Calculated properties

Formula	System	Method	Remark	Result
rutile titanium(IV) oxide	Mn substituting for Ti (Mn(Ti)), charge 0, spin 3/2, about D2h symmetry, nucleus: Mn with 6 O at 1.90 to 1.93 Å, part of the defect and with the most spin	DFT-HSE06	-	atomic spin population (Voronoi partitioning) 2.946 electrons; l = 0 projected spin population in the atom's PAW sphere 0.016 electrons; atomic p spin population ρp (PAW sphere) 0.029 electrons; d-projected spin magnetization within the atom's PAW sphere 2.910 electrons
the reactant complex of the gas-phase ligand exchange MoOF4 + Zn(C2H5)2 → MoO(C2H5)F3 + Zn(C2H5)F	singlet	ωB97X-D3(BJ)	-	S_rel (298 K, 1 bar, separated reactants as zero) -166.2 J/(mol K); sum of Hirshfeld atomic charges Σq over the fragment from reactant 1 0.00 e
the reactant complex of the gas-phase abstraction Pt(CH3)2(cod) + Br → Pt(cyclo[CH2CH2CHCHCH2CHCHCH])(CH3)2 + HBr	doublet; cod: 1,5-cyclooctadiene	ωB97M-V//ωB97X-D3(BJ)	not checked against measurements	enthalpy minus the summed enthalpies of the isolated reactants, all at 298 K -97.9 kJ/mol
the reaction HCOOH* → COOH* + H* on Ir(211) precovered with 1.6 (Cp) per nm²	1.82 nm² cell	harmonic transition-state theory on RPBE//rev-vdW-DF2	-	log10(k1/s⁻¹), forward step, T = 200 °C 10.8; log10(k1/s⁻¹), forward step, T = 300 °C 11.1; log10(k1/s⁻¹), forward step, T = 400 °C 11.3; log10 of the reverse rate coefficient in s⁻¹ per surface site at 300 °C, for unit coverages of the reacting species 0.7
Zn_6/θ-TaN(0001)-Ta (clean surface, Ta-terminated)	most stable configuration found, no reaction with the surface	RPBE	the same calculation in r2SCAN+rVV10 missed its lab check; a larger cell may hold a lower, longer shape	−E_form per atom of the adsorbed cluster, relative to isolated adatoms (positive = stable) -0.04 eV; energy required to detach a single atom from the cluster onto the bare surface as an isolated adatom 0.00 eV; ΔE per atom relative to bulk metal -0.61 eV; average binding energy per atom of the supported cluster, free-atom reference (positive = bound) 1.36 eV; fragmentation energy into adsorbed clusters of 4 and 2 atoms 0.04 eV; fragmentation energy into adsorbed clusters of 3 and 3 atoms 0.01 eV
CH3CH2OH* → CH3CH2O* + H* on Ru(0001) at an hfac precoverage of 1.3 nm⁻²	1.59 nm² cell, hfac: hexafluoroacetylacetonate	RPBE//rev-vdW-DF2	not checked against measurements	reaction energy for separately adsorbed reactants and products -0.40 eV
clean (110)-oriented GaAs surface	F atom (bonded to C; F-C 1.37 Å; one of 4 alike) of intact adsorbed hexafluorobutadiene, adsorbed at a surface density of 0.74 × 10¹⁴ per cm²	HSE06 ΔSCF on r2SCAN+rVV10 geometries	its lab check passed, but had no case like this	EB(F 1s) (adsorbate-free surface E_vac = 0, calibrated to one experimental line) 691.62 eV
amorphous In-Zn oxide (In:Zn = 1:1)	O atom (bonded to 2 In and 2 Zn; 2.63 Å from the defect) at an O vacancy (charge 0; the missing O was bonded to 4 In; nearest metals In at 1.4 Å, In at 2.0 Å, In at 2.4 Å, In at 2.5 Å and Zn at 3.3 Å)	LAK on r2SCAN geometries	such values missed their lab check; a learned potential made the glass	electric quadrupole coupling constant C_Q of the O-17 nucleus 1.94 MHz